DFT results

Hg3S2Se (Cm), neutral Hg vacancy (next to 2 S and 2 Se), 36-atom cell, from the pure elements; DFT-HSE06 (remark: doubtful: it includes the strain energy of another functional's geometry); defect formation enthalpy ΔH_f 3.18 eV
Pt5Mo, (010)-oriented film, about 12 Å thick, with Ir for the outermost Pt; DFT-r2SCAN; electronic DOS in a window of about ±0.2 eV centered on the Fermi energy 0.995 states/eV per atom
Zr2ThO6 (C2/m, monoclinic); SevenNet-0 (machine-learned potential); θ_D from the mean sound velocity 385.7 K
Mo2Tl2BaO8 (R-3m, rhombohedral); DFT-PBEsol; average volume per atom 17.6 Å³/atom
Hf4SiC2 (Cmcm); PET-MAD-S 1.6 (machine-learned potential); θ_D from the mean sound velocity 413.8 K
Al4Ag (C2/m, monoclinic); DFT-r2SCAN; electronic DOS in a window of about ±0.4 eV centered on the Fermi energy 0.337 states/eV per atom
Zn4Cd6Sr (P-6m2, hexagonal); PET-OMat-S (machine-learned potential); bulk elastic modulus 46 GPa
La2Rh4CuSn3 (P-4m2), neutral Sn-on-Rh antisite (site 3 of 3), 30-atom cell; DFT-HSE06; electronic DOS in a window of about ±0.4 eV centered on the Fermi energy 0.407 states/eV per atom
PbCO2Cl (C2/m, monoclinic), (110) slab, 12.4 Å film; HSE12s; theoretical band gap E_g 4.63 eV
ScY5N6 (C2/m, monoclinic); DFT-PBEsol; heat of formation -1.85 eV/atom
GaBa5 (P4/mmm, tetragonal), point defect Eu_Ba (site 2 of 3), 1 in 20; DFT-PBEsol; electronic DOS in a window of about ±0.4 eV centered on the Fermi energy 1.495 states/eV per atom; spin polarisation of the electronic states near the Fermi level 10.92 %; M_tot per cell 9.466 μ_B; largest local magnetic moment (spin contribution) 6.906 μ_B
IrFe3 (Pmmn, orthorhombic), (100) slab, 8.0 Å film; WC (remark: doubtful: it includes the strain energy of another functional's geometry); surface energy 2.76 J m-2
NaO (sodium peroxide) (Immm, orthorhombic), (010) slab, 12.1 Å film; vdW-DF-C09; surface energy 0.66 J m-2
Sc7CBr12 (R3, rhombohedral), point defect I_Br (site 3 of 4), 1 in 24; MS1; electronic DOS in a window of about ±0.4 eV centered on the Fermi energy 0.377 states/eV per atom
Ga5InSe2S4 (Cm, monoclinic), 2D form, 1 layer; r²SCAN+D3(BJ); heat of formation -0.71 eV/atom
Ni9LaMg2 (R-3m, rhombohedral); DFT (LDA); electronic DOS in a window of about ±0.4 eV centered on the Fermi energy 1.150 states/eV per atom; spin polarisation of the electronic states near the Fermi level -16.79 %; largest local magnetic moment (spin contribution) 0.185 μ_B